Q: What does DFT-r2SCAN give for ZrCuGeAs [P4/nmm]?
A: The average volume per atom is 16.7 Å3/atom.

Q: What does DFT-HSE06 give for Pd3Ag4 [Immm] (remark: doubtful: it includes the strain energy of another functional's geometry)?
A: The formation enthalpy is -0.12 eV per atom.

Q: What does TM give for a neutral Ta-site vacancy (V$_{\mathrm{Ta}}$) in monoclinic IrO$_4$Ta [C2/m, #12] (48-atom simulation cell)?
A: The net magnetic moment of the simulation cell (spin only) is 2.998 μB and the largest on-site spin moment is 0.847 μB.

Q: What does DFT-r2SCAN give for hexagonal aluminum diboride [P6/mmm, #191]?
A: The average volume per atom is 8.4 Å3/atom.

Task: estimate the DFT-r2SCAN result for a neutral Ag-site vacancy (V$_{\mathrm{Ag}}$) in tetragonal Ag$_4$Se$_5$Sn [I4/m, #87] (relative to the pure elements, supercell of 40 atoms).
Answer: E$_{form}$ 0.63 eV

Task: estimate the DFT (LDA) result for hexagonal CoSiTi [P$\bar{6}$2m, #189].
Answer: electronic density of states near the Fermi level (within about 0.4 eV) 0.737 states/eV per atom

Q: What does DFT-PBEsol give for a Pt-for-Si substitution (Pt$_{\mathrm{Si}}$) in tetragonal Hf$_3$Si$_2$ [P4/mbm, #127] (site fraction 1/12)?
A: The ΔE$_{sub}$ is 0.49 eV.

Q: What does HSEsol give for hexagonal AlCuTi (11$\bar{2}$0) [P$\bar{6}$m2, #187] (4.2 Å thick film) (remark: doubtful: it includes the strain energy of another functional's geometry)?
A: The surface energy σ is 2.00 J m-2.